CH2NH2(ads) → CH2(ads) + NH2(ads) on Rh(111); rev-vdW-DF2; breaking C-N bond distance at the TS: 2.19 Å; absolute value of the transition-state imaginary frequency, frozen slab: 455 cm-1; net QTAIM charge on the adsorbate in the transition state: -0.32 e; change in forward activation energy on including zero-point energy: -0.21 eV